Simulation summary

Crystal  Case  Theory  Remark  Direct multiphonon capture cross-section at 300 K (electron capture at charge -3) [cm²]
monoclinic hafnia  carbon interstitial (C_{i}), net spin 1 μB at charge -3 and 0 μB at charge -4, in a metastable form at charge -3  r²SCAN + one-dimensional multiphonon theory with HSE06 coupling  one charge is never the lowest (negative U); the same atoms are lower as another defect; other routes probably dominate; the repulsion is overstated; depends on where the coupling is taken; such values missed their lab check badly, and real capture can be far faster  1.2e-21